Computed values

HISS + transition-state theory with r²SCAN prefactors predicts that interstitial hydrogen in amorphous InGaZnO4 quenched at 270 K/ps (remark: a learned potential made the glass; the activation energy is too high, to judge by measurements) has a std. dev. over samples of the defect's diffusion activation energy, q = +1, 100–400 °C of 0.24 eV. HISS + transition-state theory with r²SCAN prefactors gives hydrogen interstitial defect in a-Sn-Zn-O, Sn/Zn = 1/1 (remark: a learned potential made the glass; the activation energy is too high, to judge by measurements on In-Ga-Zn oxides) a std. dev. over samples of the defect's diffusion activation energy, q = +1, 100–400 °C of 0.14 eV.